Compound & Case & Method & ⟨d(Si–Si)⟩ over 4 Si neighbors of the defect Si [angstrom] \\
\hline
4H-SiC & Si–vacancy defect pair (Si_{C}–Vac_{C}), 4H host, C1-symmetric defect of net charge -1 & RPBE at r2SCAN's lattice & 2.192 \\